Calculations on Ca6RuSb2 (space group P-62m, hexagonal) with r²SCAN+rVV10 yield a resistivity–mean free path product along the worst axis of 195 ×10⁻¹⁶ Ω m².
With DFT (r2SCAN), we obtain for Sc3PdGaAl2Ge2 (space group Amm2, orthorhombic) a resistivity–mean free path product along the worst axis of 29.7 ×10⁻¹⁶ Ω m².
Calculations on Ti3CrIn2C2 (space group P3m1, trigonal) with DFT (r2SCAN) yield a resistivity–mean free path product along the worst axis of 142 ×10⁻¹⁶ Ω m² and a degree of transport spin polarisation of -8 %.
Calculations on Ba2InGa3Ge4 (space group P-4m2, tetragonal) with DFT (r2SCAN) yield a resistivity–mean free path product along the worst axis of 149 ×10⁻¹⁶ Ω m².
Calculations on CaMg2Au (space group Cmcm, orthorhombic) with DFT (r2SCAN) yield a resistivity–mean free path product along the worst axis of 24.1 ×10⁻¹⁶ Ω m².
Calculations on TiWRh6 (space group P-6m2, hexagonal) with DFT (r2SCAN) yield a resistivity–mean free path product along the worst axis of 10.1 ×10⁻¹⁶ Ω m².
Calculations on FeB-type YbAg with DFT (r2SCAN) yield a resistivity–mean free path product along the worst axis of 22.0 ×10⁻¹⁶ Ω m².
Calculations on Sr2FeAlO6 (space group P4/mmm, tetragonal) with r²SCAN+U yield a resistivity–mean free path product along the worst axis of 39.9 ×10⁻¹⁶ Ω m² and a degree of transport spin polarisation of 32 %.
With DFT (r2SCAN), we obtain for TiAl3-type NbGa3 a resistivity–mean free path product along the worst axis of 59.3 ×10⁻¹⁶ Ω m².
With DFT (r2SCAN), we obtain for Sr3Ni3Zn (space group Cmcm, orthorhombic) a resistivity–mean free path product along the worst axis of 31.0 ×10⁻¹⁶ Ω m².
Calculations on Y3Co4Ge4 (space group Immm, orthorhombic) with DFT (r2SCAN) yield a resistivity–mean free path product along the worst axis of 72.3 ×10⁻¹⁶ Ω m².
Calculations on U2Co3Al (space group P6_3/mmc, hexagonal) with DFT (r2SCAN) yield a resistivity–mean free path product along the worst axis of 32.0 ×10⁻¹⁶ Ω m².
With DFT (r2SCAN), we obtain for Nd3Pt7Sb4 (space group C2/m, monoclinic) a resistivity–mean free path product along the worst axis of 39.0 ×10⁻¹⁶ Ω m².
With DFT (r2SCAN), we obtain for CrMnZn2 (space group Pm, monoclinic) a resistivity–mean free path product along the worst axis of 26.7 ×10⁻¹⁶ Ω m².
Calculations on ScTi3Ni4 (space group R-3m, rhombohedral) with DFT (r2SCAN) yield a resistivity–mean free path product along the worst axis of 23.0 ×10⁻¹⁶ Ω m² and a degree of transport spin polarisation of 5 %.
Calculations on LaNiPdSbAs (space group P4/nmm) with DFT (r2SCAN) yield a resistivity–mean free path product along the worst axis of 27.3 ×10⁻¹⁶ Ω m².